Simulation summary

crystal; system; theory; remark; core-level Co 2p3/2 binding energy (from the Fermi level, calibrated to one measured line) [eV]
clean (0001) surface of cobalt; "surface Co atom (bonded to 9 Co, and to Cl and Mo of the adsorbate; 0.1 Å above the adsorbate-free surface's top heavy atom; one of 2 alike) beside intact adsorbed MoOCl4, coverage = 1.19/nm2"; PBEsol ΔSCF on r²SCAN+rVV10 geometries; "its lab check passed, but had no case like this; its calibration, in a metal, may not carry over; at best metastable, as a reacted form is lower; about the mean of a spin-split line"; 778.12